Simulation summary

r2SCAN ΔSCF on r2SCAN+rVV10 geometries predicts that a C atom (in a molecule with no bond to the surface; bonded to 3 H and N; one of 4 alike) of intact adsorbed W(NtBu)2(NMe2)2 on (0001)-oriented α-Al₂O₃ with its surface hydroxylated to 15.3 bridging OH per nm² (surface coverage 0.73 nm⁻²) (remark: its lab check passed, but had no case like this) has a core-level C 1s binding energy (from the vacuum level of the adsorbate-free surface, calibrated to one measured line) of 289.98 eV.

PBEsol ΔSCF on r2SCAN+rVV10 geometries gives a C atom (bonded to 2 H, C and Al, and to Zr of the surface) of intact adsorbed AlEt3 on bare m-ZrO₂(-111) surface (surface coverage 0.75 nm⁻²) (remark: its lab check passed, but had no case like this) a core-level C 1s binding energy (from the vacuum level of the adsorbate-free surface, calibrated to one measured line) of 288.72 eV.

HSE06 ΔSCF on r2SCAN+rVV10 geometries gives a C atom (in C4H10AlO3; bonded to 2 H, C and Al) of the adsorbed product of the step O-AlEt2* + O3 → O-AlEt(OOOEt)* (earlier: AlEt3 monomer binds at O-H and loses Et as C2H6) on α-cristobalite SiO₂(101) surface with 4.9 single silanol groups per nm² (surface coverage 0.61 nm⁻²) (remark: its lab check passed, but had no case like this; the product may have lower forms) a core-level C 1s binding energy (from the vacuum level of the adsorbate-free surface, calibrated to one measured line) of 289.01 eV.

r2SCAN ΔSCF on r2SCAN+rVV10 geometries predicts that a C atom (bonded to H, 2 C and Ru, and to Cu of the surface) of intact adsorbed Ru(EtCp)2 on clean Cu(100) surface (surface coverage 0.99 nm⁻²) (remark: its lab check passed, but had no case like this; partly dissociated, with a bond stretched by over 18%) has a core-level C 1s binding energy (from the Fermi level, calibrated to one measured line) of 284.38 eV.

r2SCAN ΔSCF on r2SCAN+rVV10 geometries gives a C atom (bonded to 3 H and C) of intact adsorbed EtSH on AlN(0001) with 0.75 F per top-layer Al atom (surface coverage 1.00 nm⁻²) (remark: its lab check passed, but had no case like this; the slab has an unscreened polarization field; the slab's own field lowers the top's lines by roughly 0.55 eV against the substrate's; a bond of the surface opens) a core-level C 1s binding energy (from the vacuum level of the adsorbate-free surface, calibrated to one measured line) of 291.43 eV.

RPBE ΔSCF on r2SCAN+rVV10 geometries gives a C atom (in a molecule with no bond to the surface; bonded to 2 H and 2 C; one of 2 alike) of intact adsorbed trimethyl(pyrrolidino)silane on H_fcc/Ru(0001) at θ_H = 1 (surface coverage 0.99 nm⁻²) (remark: its lab check passed, but had no case like this) a core-level C 1s binding energy (from the Fermi level, calibrated to one measured line) of 284.38 eV.

r2SCAN ΔSCF on r2SCAN+rVV10 geometries gives a C atom (bonded to 3 H and S) of intact adsorbed MeSH on bare cubic TaN(100), distorted (coverage 0.65 per nm²) (remark: its lab check passed, but had no case like this; the thin slab distorts; the surface is metastable, as it has a lower form; the slab is probably too thin, so it may be 0.4 eV off) a core-level C 1s binding energy (from the Fermi level, calibrated to one measured line) of 286.21 eV.

r2SCAN ΔSCF on r2SCAN+rVV10 geometries gives a C atom (in C5H5; bonded to H and 2 C, and to 2 W of the surface) of the adsorbed product of the step CoCp2 → Co(C5H5)* + C5H5* on clean W(110) surface (surface coverage 0.88 nm⁻²) (remark: its lab check passed, but had no case like this; the product may have lower forms) a core-level C 1s binding energy (from the Fermi level, calibrated to one measured line) of 284.26 eV.

RPBE ΔSCF on r2SCAN+rVV10 geometries predicts that a C atom (in C7H9; bonded to H and 2 C; C-C 1.39 to 1.40 Å) of the adsorbed product of the step Ru(EtCp)2 → Ru(EtCp)* + EtCp* on Ir(111) surface with a 1/4 ML (2×2) oxygen overlayer in fcc hollow sites (surface coverage 0.98 nm⁻²) (remark: its lab check passed, but had no case like this; the product may have lower forms) has a core-level C 1s binding energy (from the Fermi level, calibrated to one measured line) of 283.73 eV.

HSE06 ΔSCF on r2SCAN+rVV10 geometries predicts that a C atom (in CH3; bonded to 3 H, and to Si of the surface) of reacted AlMe3 (split into C2H6Al (on Si) and CH3 (on Si)) on clean silicon (111) surface with its 2×2 adatom–rest-atom reconstruction (surface coverage 0.65 nm⁻²) (remark: its lab check passed, but had no case like this; the real surface's full reconstruction is left out; other products may be lower) has a core-level C 1s binding energy (from the vacuum level of the adsorbate-free surface, calibrated to one measured line) of 288.52 eV.

r2SCAN ΔSCF on r2SCAN+rVV10 geometries gives a C atom (in CH3; bonded to 3 H, and to Zn of the surface) of reacted GaMe3 (split into C2H6Ga (on F and O) and CH3 (on Zn)) on wurtzite ZnO(10-10) face after fluorination to 11.9 F atoms per nm² (surface coverage 0.75 nm⁻²) (remark: its lab check passed, but had no case like this; the surface is metastable, as it has a lower form; other products may be lower) a core-level C 1s binding energy (from the vacuum level of the adsorbate-free surface, calibrated to one measured line) of 289.90 eV.

HSE06 ΔSCF on r2SCAN+rVV10 geometries gives a C atom (in C9H21O3Ti; bonded to H, O and 2 C; one of 3 alike) of the adsorbed product of the step O-H* + Ti(OiPr)4 → O-Ti(OiPr)3* + iPrOH on amorphous HfO₂ with a surface OH density of 6.7 nm⁻² (surface coverage 0.84 nm⁻²) (remark: its lab check passed, but had no case like this; one small patch, and a learned potential made the glass; the product may have lower forms) a core-level C 1s binding energy (from the vacuum level of the adsorbate-free surface, calibrated to one measured line) of 290.83 eV.